DFT results

With r2SCAN+rVV10, we obtain for the reaction Ge2H5* → GeH2* + GeH3* (decomposition of an adsorbed fragment; the group's GeH3 moves to a surface Si atom that is three or more bonds from its site, and its Ge atom bonds to a surface Ge atom that is two bonds from its site) at the two atoms of one dimer (Si-Ge2H5 and Si-H) on Si₀.₅Ge₀.₅(001)-(2×1) at the Si in-plane lattice parameter (ε = −2.0%), otherwise clean (lateral cell area of 2.36 nm²) (remark: this method missed its lab check on barriers; a bare dimer is flat rather than buckled in some state; a state with two lone dangling bonds may have a lower, spin-polarized form; one random arrangement of the alloy; other bonds change too; the forward barrier counts from a state in which a bond has already changed; the surface rearranged as it relaxed) an activation energy from the start of the reaction path of 1.54 eV and a reverse barrier relative to an intermediate state of 0.50 eV.
With RPBE//r2SCAN+rVV10, we obtain for the reaction BCl* → B* + Cl* (decomposition of an adsorbed fragment; the group's Cl moves to a surface Ge atom that is two bonds from its site) bridging the two atoms of one dimer (Ge and Ge) on otherwise clean Ge(001)-2×1 (2.56 nm² cell) (remark: r2SCAN+rVV10 missed its lab check on barriers) an E_a of 1.19 eV and a reverse barrier of 1.11 eV.
Calculations on the etch step (*O)ZrF3 + HCl(g) → *OH + ZrClF3(g) (HCl breaking the last Zr-O back bond; once the site has reacted with 2 HF; Zr in place of the reacting Si atom; the site also has a dative bond to *OH) on hydroxylated (101) face of α-cristobalite (SiO₂) bearing 4.9 Q³ silanols per nm² (1.63 nm² slab model) with r2SCAN+rVV10 (remark: this method missed its lab check on barriers) yield an intrinsic activation barrier (referenced to the adsorbed reactants) of 0.33 eV, a transition-state energy relative to the separated reactants of -0.05 eV, a backward barrier from the surface-bound products of 0.33 eV and an overall energy barrier (largest increase from any state to a subsequent one, including desorption) of 1.48 eV.
Calculations on the etch step (*Si)(*SiH)SiH2 → the surface without it + SiH2(g) (SiH2 leaving; once the site has reacted with 1 H2) on Si(110), with one H on each top Si atom (1.25 nm² cell) with HSE06-D3(BJ)//r2SCAN+rVV10 with a ωB97M-V cluster correction (remark: r2SCAN+rVV10 missed its lab check on barriers; no saddle was found) yield an E_a of 3.24 eV.
With HSE06-D3(BJ)//r2SCAN+rVV10, we obtain for the reaction SiH(NMe2)3 → SiH(NMe2)2* + NMe2* (dissociative adsorption) on bare β-Si3N4(0001) (lateral cell size 1.50 nm²) (remark: r2SCAN+rVV10 missed its lab check on barriers; a higher saddle may lie on the way) a transition-state energy above the adsorbed reactants of 1.38 eV, a transition-state energy relative to the separated reactants of -2.92 eV and a reverse barrier of 0.04 eV.